DFT results

| Formula | Space group | Case | Theory | E_vac − E_F [eV] |
|---|---|---|---|---|
| Zr₃Si (201) surface | P4₂/n | - | r2SCAN | 3.46 |
| VFe₃Al₂ (112̄0) surface | P3̄m1 | - | r2SCAN | 4.68 |
| L21 Ni₂TaGa (211) surface | - | spin polarisation off | r2SCAN | 4.44 |
| Hf₄C₃N (011̄8) surface | R3̄m | - | r2SCAN | 3.24 |
| Fe13Ge2 | P-1 | (212) surface | r2SCAN | 4.67 |
| CaPd₂As (201) surface | Pnma | - | r2SCAN | 3.92 |
| Hf5Al3N | P63/mcm | (21-30) surface | r2SCAN | 4.19 |
| Sc4SnN3 | P63/mmc | (10-12) surface | r2SCAN | 3.08 |
| MgRh₂Sn (111) surface | Fm3̄m | - | r2SCAN | 3.57 |
| Y₁₂Ni₆Pb (111) surface | Im3̄ | - | r2SCAN | 3.27 |
| Ti2NbBi | P4/mmm | (001) surface | r2SCAN | 4.72 |
| La₅Te₅S₂ (101) surface | C2/m | - | r2SCAN+rVV10 | 3.86 |
| LaTi2N2 | Immm | (105) surface | r2SCAN | 2.65 |
| ScNb₄C₄ (201) surface | C2/m | - | r2SCAN | 3.46 |
| Sr₃Ag₄Ga₄ (100) surface | Immm | - | r2SCAN | 3.31 |
| hexagonal Mn₃Ga (101̄0) surface | - | - | r2SCAN | 4.34 |
| Y₃Pd₂Zn₉ (011) surface | Immm | - | r2SCAN | 3.96 |
| Sm₃Mg₄Ga₄ (121) surface | Immm | - | r2SCAN | 3.83 |
| Sc₂SiSe (010) surface | Cmcm | - | r2SCAN+rVV10 | 3.54 |
| BaAg₂Zn₃ (101̄0) surface | P6/mmm | - | r2SCAN | 2.13 |
| La₃CS₂ (010) surface | Fddd | - | r2SCAN | 2.19 |
| SrAuAs (101̄2) surface | P6₃/mmc | - | r2SCAN | 3.31 |
| Zr₆ZnO (121) surface | P1̄ | - | r2SCAN | 3.85 |
| Hf4ZnN2 | Cmcm | (023) surface | r2SCAN | 3.52 |